crystal	case	theory	remark	net Bader charge of the iridium atom in the ground state [e]	Bader charge on core-ionised Ir, counting the hole's positive charge [e]	initial-state Ir 4f7/2 CLS range over like atoms (max − min) [eV]
bare Ir(111)	surface Ir atom (bonded to 9 Ir, and to O of the adsorbate; level with the adsorbate-free surface's top heavy atom; one of 4 alike) beside reacted RuO4 (split into O3Ru (on Ir) and O (on Ir)), coverage 0.98 per nm²	r2SCAN on r2SCAN+rVV10 geometries	other products may be lower	0.20	0.04	0.25